First-principles data

Within PBEsol on r²SCAN+rVV10 geometries, a free-standing ZrO₂ slab (parent phase: monoclinic P21/c, orientation: (1̄11), cation layers: 6) (without passivation, 1 Hf_Zr per 44 Å² cell, dopants in the top cation layer) (remark: the same calculation in r2SCAN+rVV10 missed its lab check) is found to have a segregation energy from the film's middle (negative if favorable) of 0.060 eV per Hf.